| compound | space group | case | theory | remark | result |
|---|---|---|---|---|---|
| amorphous oxide of Ga and Zn in the atomic ratio 1:5 | - | O atom (bonded to 1 Ga and 3 Zn; 3.15 Å from the defect) at an O vacancy holding two H (charge +2; as one H on metal and a hydroxyl; the missing O was bonded to 1 Ga and 3 Zn; nearest metals Ga at 1.7 Å, Zn at 2.1 Å, Zn at 2.1 Å, Zn at 2.3 Å and Zn at 3.4 Å) | HSE06 on r2SCAN geometries | such values missed their lab check; a learned potential made the glass | ¹⁷O quadrupole coupling C_Q (eQV_zz/h) 3.11 MHz |
| amorphous phase of In-Ga-Zn-O with 2:1:3 cation stoichiometry | - | Zn atom (bonded to 4 O; 3.46 Å from the defect) at an O vacancy holding one H (charge +1; as H on metal; the missing O was bonded to 1 In, 1 Ga and 2 Zn; nearest metals Zn at 1.8 Å, Zn at 1.9 Å, In at 2.2 Å, Ga at 2.3 Å and Zn at 3.4 Å) | DFT (r2SCAN) | not checked against measurements; a learned potential made the glass; without the cell's charged background, about 0.2 eV higher per unit of positive charge; with the core hole its sign may differ | initial-state contribution to the Zn 1s binding energy shift from the average over Zn atoms in the defect-free film -0.19 eV; initial-state Zn 1s core-level shift (CLS) from the same atom's binding energy in the pristine structure 0.04 eV |
| amorphous phase of In-Ga-Zn-O with 1:1:2 cation stoichiometry | - | Zn atom (bonded to 5 O at 1.97 to 2.31 Å), pristine structure from quench run 8 | LAK on r2SCAN geometries | such values missed their lab check; a learned potential made the glass | nuclear quadrupole coupling constant C_Q of ⁶⁷Zn -19.6 MHz |
| fluorinated monoclinic ZrO2(-111), with 18.0 F per nm² | - | reaction Zr* + 4 F* + 2 PMe3(g) → Zr vacancy + ZrF4(PMe3)2(g) at a top Zr atom (originally bonded to 6 F; already out on the surface, 6.4 Å from its lattice site), in a rebuilt form of the surface, 1.33 nm² cell | ωB97M-V//r2SCAN+rVV10 | not checked against measurements; the surface has many rebuilt forms, and lower ones may exist; the surface is metastable, as it has a lower form | energy of the overall reaction per atom removed 0.96 eV |
| m-ZrO2(-111), clean surface | - | reaction Zr* + 2 In(CH3)3(g) → [2 In in Zr's place, with 2 CH3 adsorbed]* + Zr(CH3)4(g) at a top Zr atom (originally bonded to 6 O), surface area of 1.33 nm² per cell | RPBE//r2SCAN+rVV10 | not checked against measurements; a state may be metastable | ΔE_conv 3.88 eV |
| reaction Ni(CH2CHCH2)(Cp)* → Ni(CH2CHCH)(Cp)* + H* on Si-terminated NiSi2(111) precovered with 5.2 CH3 per nm² | - | in-plane cell area 1.15 nm² | harmonic transition-state theory on optB88-vdW//rev-vdW-DF2 | the same calculation in rev-vdW-DF2 missed its lab check on clean surfaces' barriers; may be too fast, as any rise to the separated fragments isn't counted | log10(kf/s⁻¹) at 200 °C 2.1; log10(kf/s⁻¹) at 300 °C 4.1; log10(kf/s⁻¹) at 400 °C 5.5; log10 of the reactive sticking coefficient at 300 °C, neglecting site blocking by the layer -7.7 |
| second transition state in the aqueous oxidation of the Si-Ge bond of SiH2(OH)-GeH3 (a cluster model of SiGe) by H2SO5 | - | 3 further explicit waters, etchant at 1 mol/L, its parts already together, multistep oxidation; at this point: Si-O forms, Ge-O forms, Si-Ge breaks, O-O breaks and H transfer | ωB97M-V/SMD//B3LYP-D4 | - | Wiberg bond index of the Si–Ge bond to the leaving group 0.72; intrinsic atomic orbital partial charge on the central silicon atom 0.96 e; IAO charge on the leaving Ge 0.24 e; forming-bond Si–O Wiberg index 0.06 |
| BPSG with an atomic ratio B:P:Si = 3:2:14 (modeled as Si28B6P4O75) | - | reaction Si-O + H2S → Si-SH + H-O of one molecule with one Si-O bond, a single typical 1.62 Å bond between the attacked Si (bound to 4 O) and the leaving O (bound to 2 Si, bond angle 143°) | r2SCAN on r2SCAN+rVV10 geometries | the same calculation in r2SCAN+rVV10 missed its lab check on reaction energies; the glass is a bond-switching model | net reaction energy E_rxn (reference: molecule in vacuum and empty glass matrix, negative values favorable) 1.95 eV |
| V_O near the interface of HfO2/SiO2 on Si0.75Ge0.25(001) pseudomorphically strained to Si | - | depth 1.3 Å into a-SiO2 above interface 1, the upper Si0.75Ge0.25(001) face, bonded to 2 Si | DFT (r2SCAN) | one site in one model; not converged with the cell's size; the same calculation in HSE06 missed its lab check | effective electron correlation energy, U_eff, of the defect in charge state +1 -1.32 eV |
| alpha-quartz SiO2 | P3221 | Ga on Si's site next to interstitial Cu, charge +1, spin 1/2, about C1 symmetry, nucleus: Cu with 4 O at 1.85 to 2.37 Å, part of the defect and with the most spin | r2SCAN on HSE06 geometries | transition-metal guests' couplings missed their lab check; much of the isotropic part may be the PAW potential's error; the orbital term is left out, and may be large | ⁶³Cu isotropic hyperfine constant -50.8 MHz |
| Pt(CH3)2(CO)2 + HCOOH → Pt(HCOO)(CH3)(CO)2 + CH4 (gas-phase protonolysis) | - | - | ωB97M-V//ωB97X-D3(BJ) | this method missed its lab check on transition metals' reaction enthalpies | heat of reaction ΔH at 298 K -62.0 kJ mol⁻¹; Gibbs free energy of reaction at 100 °C and 1 bar -47.4 kJ mol⁻¹; Gibbs free energy of reaction at 200 °C and 1 bar -43.5 kJ mol⁻¹; Gibbs free energy of reaction at 300 °C and 1 bar -39.7 kJ mol⁻¹; Gibbs free energy of reaction at 400 °C and 1 bar -35.8 kJ mol⁻¹ |
| H-terminated Ge(110) (one H per surface Ge atom) | - | etch step (*Ge)(*GeH)2Ge(OCH3) + HF(g) → (*Ge)(*GeH)GeF(OCH3) + *GeH2 (HF breaking the Ge-Ge chain bond), simulation cell of 1.36 nm² | transition-state theory on RPBE//r2SCAN+rVV10 | r2SCAN+rVV10 missed its lab check on barriers | log10 of the forward rate per vacant site (s⁻¹) from the gas at a reactant partial pressure of 1 Torr and 25 °C -29.2; log10 of the forward rate per vacant site (s⁻¹) from the gas at a reactant partial pressure of 1 Torr and 250 °C -15.4; log10 of the forward rate per vacant site (s⁻¹) from the gas at a reactant partial pressure of 1 Torr and 600 °C -8.0; log₁₀[k(25 °C)/s⁻¹] for reaction from the adsorbed complex -21.8 |
| loss of one H atom from adsorbed H2O to the Ru(10-15) surface, leaving OH* and H*, at a C2H5 precoverage of 5.9 per nm² | - | in-plane cell area 1.35 nm² | harmonic transition-state theory on optB88-vdW//rev-vdW-DF2 | the same calculation in rev-vdW-DF2 missed its lab check on clean surfaces' barriers; the layer rearranges into a lower form than its reference; the layer has a lower arrangement that the search missed; the search may have missed a lower arrangement of the layer | log₁₀(k_−1/s⁻¹), reverse step, per site with θ = 1 for each reacting adsorbate, T = 300 °C 2.4 |
| amorphous Ga-Zn oxide (Ga:Zn = 1:2) | - | Zn atom (bonded to 4 O at 1.91 to 2.20 Å), defect-free, quenched sample 3 | LAK on r2SCAN geometries | such values missed their lab check; a learned potential made the glass | nuclear quadrupole coupling constant C_Q of ⁶⁷Zn 21.6 MHz |
| the reaction SiF2I* → SiF2* + I* on Si/Ti-terminated Ti5Si3(0001) | - | - | harmonic transition-state theory on rev-vdW-DF2 | this method missed its lab check on barriers; the program warned about an electronic state; the barrier may be far too high, as the top wasn't joined to the reactant; no saddle, as the path falls straight to the products | log10(kf/s⁻¹) at 200 °C 5.2; log10(kf/s⁻¹) at 300 °C 6.4; log10(kf/s⁻¹) at 400 °C 7.3; log₁₀(k_−1/s⁻¹), reverse step, per site with θ = 1 for each reacting adsorbate, T = 300 °C -5.0 |
| Si4O5N2/Si(001) | - | regular Si-Si bond with added F (charge +1; 0.9 Å into the Si from the interface; nearest its centre are F at 0.4 Å, Si at 1.8 Å and Si at 2.0 Å) in a stack | PBEsol on HSE06 geometries | atoms' shifts narrowly missed their lab check; one small model of the interface | initial-state Si 2p core-level shift (CLS) in binding energy due to the defect for a single atom at 3.1 Å from its centre (higher in value of 2 inequivalent sites there) 0.45 eV; defect-induced O 1s BE shift in the initial-state approximation (one atom, 3.2 Å from the defect center) 0.24 eV; mean defect-induced chemical shift of the silicon 2p binding energy (initial state, 2 atoms at 3.4 Å from the defect centre) 0.45 eV; defect-induced O 1s BE shift in the initial-state approximation (one atom, 3.9 Å from the defect center) 0.42 eV; mean defect-induced chemical shift of the silicon 2p binding energy (initial state, 2 atoms at 3.9 Å from the defect centre) 0.38 eV; defect-induced Si 2p BE shift in the initial-state approximation (one atom, 4.0 Å from the defect center) 0.37 eV |
| cubic GaP (gallium phosphide) | #216 | In_Ga at the P-core Lomer edge dislocation, Burgers vector 1/2⟨110⟩, line along ⟨110⟩, glide plane (001), core structure: 5/7 ring, one defect per 15.4 Å of line | HSE06 on r2SCAN geometries | not checked against measurements; the crystal between the cell's cores is strongly sheared | equilibrium charge state q at the dislocation core for EF = E_VBM + Eg/2 0.00 e; stable q (bulk site, EF − EV = Eg/2) 0.00 e |
| Zr_Ta in a-Cu50Ta50 | - | mean value over the sites sampled | PBEsol on r2SCAN geometries | not checked against measurements; a learned potential made the glass; only 2 sites gave a value | substitutional defect formation energy (bulk Zr and bulk Ta reservoirs) -0.04 eV |
| gas-phase abstraction Al(CH3CH(CH3)O)(CH3)2 + Cl → Al(CH3CH(CH3)O)(CH2)(CH3) + HCl | - | - | transition-state theory with Eckart tunneling on r2SCAN-D4//ωB97X-D3(BJ) | overstated, as the saddle lies below the reactants; the pair may be trapped as a complex | log10 k_HPL at 100 °C (k in cm³/molecule/s) -9.4; log10 k_HPL at 200 °C (k in cm³/molecule/s) -9.3; log10 k_HPL at 300 °C (k in cm³/molecule/s) -9.3; log10 k_HPL at 400 °C (k in cm³/molecule/s) -9.3 |
| CHCHC on η2-CuAl(001), Al/Cu termination, axes chosen so that b < c < a | - | - | rev-vdW-DF2 | - | shortest adsorbate-to-substrate C–Cu bond distance 1.97 Å; shortest adsorbate-to-substrate C–Al bond distance 1.95 Å; longest intra-adsorbate C-C bond length 1.47 Å; C–H bond length in the adsorbate 1.10 Å |
| 4H-silicon carbide | #186 | Cl_C-Ga_Si pair, 4H polytype, charge +2, on the C site with 4 Si at 1.89 Å and the Si site with 4 C at 1.89 to 1.90 Å, atom: Cl with 3 Si at 2.25 to 2.32 Å and 1 Ga at 2.37 Å, part of the defect | PBEsol ΔSCF on r2SCAN geometries | such values missed their lab check, which had only other elements | Cl 2p binding energy minus that of chlorine substituting for carbon in charge state +3 -0.52 eV |
| Ru diffusion within the Σ5 symmetric tilt grain boundary with (310) boundary plane and [001] tilt axis in fcc Ir | - | - | RPBE | the same calculation in r2SCAN missed its lab check; not relaxed in its magnetic state | ΔE for moving the solute from its most stable bulk Ir site to the segregation site (negative = downhill) -0.06 eV |
| a-HfO2 with F coverage of 6.7 nm⁻² | - | Cl atom (bonded to Si, and to Hf of the surface) of intact adsorbed SiCl4, at a coverage of 0.84/nm² | r2SCAN+rVV10 | one small patch, and a learned potential made the glass; the surface is metastable, as it has a lower form; at best metastable, as a reacted form is lower | interatomic distance between bonded Cl and Si atoms 2.06 Å; adsorbate–surface Cl–Hf bond length 3.03 Å; z − z(top heavy atom of the adsorbate-free surface) -1.1 Å |
| formation of [Fe(C2H3N3)2(H2O)4]²⁺ from [Fe(C2H3N3)(H2O)5]²⁺ and C2H3N3 in aqueous solution with release of H2O | - | ligand, in any protonation state: 1,2,4-triazole | r2SCAN-D4/SMD//B3LYP-D4 with 12 explicit outer waters | the same calculation in ωB97M-V/SMD missed its lab check; the method's mean absolute error on like measurements is 2.9 log units | log10 of the association constant at 25 °C -0.2 |